Task: estimate the BEEF-vdW result for Sn3SSe3Te2 in P3m1.
Answer: average DOS within approximately ±0.2 eV of the Fermi level 0.303 states/eV per atom

Q: What does PBEsol+SOC give for CaLaPt2Zn2 in P-3m1 (on the lattice of SrLaPt2Zn2) (remark: doubtful)?
A: The average DOS within approximately ±0.2 eV of the Fermi level is 0.592 states/eV per atom.